crystal  case  functional  remark  result
HF adsorbed on bare InAs(110)  coverage 0.64 per nm², intact  RPBE-D3//r2SCAN+rVV10  the same calculation in r2SCAN+rVV10 missed its lab check  adsorption energy (negative if bound) -0.41 eV
atomic H adsorbed on amorphous HfO2 with 6.7 F per nm²  coverage of 0.84 nm⁻²  rev-vdW-DF2//r2SCAN+rVV10  not checked against measurements; one small patch, and a learned potential made the glass; the surface is metastable, as it has a lower form  adsorption energy (negative if bound) -0.85 eV; adsorption energy (against half a free H2 molecule) 1.58 eV